DFT results

Within DFT (PBEsol), La₂PtSe [R3̄m, No. 166] is found to have an average DOS within approximately ±0.2 eV of the Fermi level of 0.650 states/eV per atom, an isotropic shear modulus μ (Hill approximation) of 26.87 GPa, an isotropic Young's modulus in the Voigt–Reuss–Hill (VRH) scheme of 71.62 GPa, an elastic modulus C11 of 106.1 GPa, an elastic modulus C12 of 45.57 GPa and an elastic modulus C13 of 55.13 GPa.

Cd₂InKSe₄ [I4̄2m, No. 121] (+2% (001) biaxial strain) was studied in MACE-MPA-0 (machine-learned potential) (remark: doubtful: it relaxed to a cell whose proportions differ from the given one's by over 8%), where its volume equals 32 Å³ per atom.

Within MEAM (force field), D022 Pd₃V [I4/mmm, No. 139] (strained +1.5% in shear between [100] and [001]) is found to have a lowest zone-centre optic mode frequency (negative when imaginary) of 155.6 cm⁻¹.

ordered CaSe₀.₈Te₀.₂ [I4/m, No. 87] (-2% (001) biaxial strain) was studied in DFT (PBEsol), where its volume equals 26 Å³ per atom.

Cu₂GeHgSSeTe₂ [Cm, No. 8] was studied in DFT (PBEsol) (remark: without LO-TO splitting), where its top zone-centre optical mode equals 309 cm⁻¹.

Within HSE06 hybrid DFT, AgAuCuTaTe₄ [P222, No. 16] is found to have an electron effective mass m* of 0.84 m_e.

CsF₆FrPb₂ [Fm3̄m, No. 225] (-2.4% (111) biaxial strain) was studied in r2SCAN meta-GGA, where its lowest zone-centre optic mode frequency (negative when imaginary) equals -87.62 cm⁻¹.

TiZn [P4/mmm, No. 123] was studied in PBEsol+SOC, where its average DOS within approximately ±0.4 eV of the Fermi level equals 1.031 states/eV per atom, its maximum spin magnetic moment on a single atom equals 0.177 μ_B and its largest absolute orbital contribution to an atom's magnetic moment equals 0.003 μ_B.

PtS₃Se₃Sn₂ [Cm, No. 8] (at a pressure of 1 GPa) was studied in rVV10, where its volume equals 23 Å³ per atom.

Within r2SCAN meta-GGA, zinc blende BeS (-2% (110) biaxial strain) (remark: without LO-TO splitting) is found to have a top zone-centre optical mode of 592 cm⁻¹.

Within HSE06 hybrid DFT, Al₂Cr₃Fe₂Re [Fmmm, No. 69] is found to have a computed bandgap energy of 0.0 eV.

Within BLYP, NbPt₂ [Immm, No. 71] (strained +1.5% in shear between [100] and [001]) is found to have an average DOS within approximately ±0.2 eV of the Fermi level of 0.641 states/eV per atom, an average vF of 5.572 10⁵ m/s, a ΔE vs. the undeformed cell of 0.741 meV per atom and a shearing stress (τ) of 0.924 GPa.